Computed values

At the PBEsol+D3 level, HMgOF (Pmn21, No. 31) shows a mean electron mass of 0.46 m_e.

According to PBEsol+D3, a two-dimensional (2D) nanosheet of ordered In0.5Ga0.5Se (C2/m, No. 12) (2-layer slab) has a mean electron mass of 0.14 m_e.

According to LDA, ScSbSe2Te (Cm, No. 8) (remark: doubtful: the gap is so narrow that the bands may be inverted) has a mean electron mass of 0.50 m_e.

At the mBJ level, GaInTeS5 (P1, No. 1) (remark: doubtful) shows a mean electron mass of 1.37 m_e.

According to LDA, the hafnium platinum nickel silicide Hf2PtNiSi2 (R3m, No. 160) has a mean electron mass of 1.13 m_e.

According to MVS, a two-dimensional (2D) nanosheet of LiH2N (C2/c, No. 15) (3-layer slab) has a mean electron mass of 0.58 m_e.

At the PBEsol level, Au2BaSiSe4 (I222, No. 23) shows a mean electron mass of 0.25 m_e.

At the PBEsol level, ZnMgSr4Sb3As (Cm, No. 8) shows a mean electron mass of 0.28 m_e.

According to r2SCAN+SOC, Zn3Se2Te (I-4m2, No. 119) has a mean electron mass of 0.11 m_e.

According to PBEsol, the barium lead zirconium oxide Ba2PbZr3O9 (C2, No. 5) has a mean electron mass of 0.63 m_e.

According to r2SCAN, InPS2Se2 (C2, No. 5) has a mean electron mass of 0.86 m_e.

At the PBEsol+D3(BJ) level, AlGaMgSe3Te (P1, No. 1) (remark: doubtful) shows a mean electron mass of 0.20 m_e.

At the LDA level, CdTl2GeS4 (I-42m, No. 121) shows a mean electron mass of 0.40 m_e.

According to LDA, CdNa2STe (P3m1, No. 156) has a mean electron mass of 0.11 m_e.

At the rVV10 level, a two-dimensional (2D) nanosheet of ordered InTe0.5S0.5 (R3m, No. 160) (2-layer slab) shows a mean electron mass of 0.15 m_e.

According to LDA, ordered ZnTe0.75Se0.25 (R-3m, No. 166) has a mean electron mass of 0.17 m_e.

According to LDA, a two-dimensional (2D) nanosheet of SnCdSCl2 (Cmcm, No. 63) (layer count 1) has a mean electron mass of 0.58 m_e.

At the HSEsol level, the indium sulfide In2S3 (Cmc21, No. 36) shows a mean electron mass of 0.19 m_e.

At the HSE06+D3(BJ) level, a two-dimensional (2D) nanosheet of MoWS2Se2 (Pmc21, No. 26) (layer count 1) shows a mean electron mass of 0.36 m_e.

At the PBEsol level, Al3InS4 (Pm) shows a mean electron mass of 0.46 m_e.

According to PBEsol+D3, the rubidium sodium mercury bromide RbNaHg2Br6 (R-3, No. 148) has a mean electron mass of 0.50 m_e.

According to MS-PBEl, HgTl4S2 (P-1) (remark: doubtful) has a mean electron mass of 0.22 m_e.

At the PBEsol level, ordered Sn0.5Si0.5O2 (C2221, No. 20) shows a mean electron mass of 0.54 m_e.

According to HSE06, Ag2MgSiTe4 (I-42m, No. 121) has a mean electron mass of 0.15 m_e.

At the PBEsol level, the potassium lanthanum cadmium fluoride KLaCdF6 (P-6, No. 174) shows a mean electron mass of 0.63 m_e.

According to optB88-vdW, Ba4PBr5 (Immm, No. 71) has a mean electron mass of 0.49 m_e.

At the r2SCAN level, AlGaMgSe2TeS (P1, No. 1) shows a mean electron mass of 0.26 m_e.

According to revTPSS, the cesium strontium tin selenide Cs2SrSn2Se4 (C2/m, No. 12) has a mean electron mass of 0.35 m_e.

According to PBEsol, Rb2TeO2F4 (C2/m) has a mean electron mass of 0.81 m_e.

According to r2SCAN, the potassium zirconium oxide KZrO3 (C2/m, No. 12) has a mean electron mass of 1.08 m_e.

At the rev-vdW-DF2 level, LaOAt (P4/nmm, No. 129) shows a mean electron mass of 0.94 m_e.

At the r2SCAN level, the cadmium lead tin sulfide Cd4PbSn3S8 (Pmm2, No. 25) (remark: doubtful: the gap is so narrow that the bands may be inverted) shows a mean electron mass of 0.25 m_e.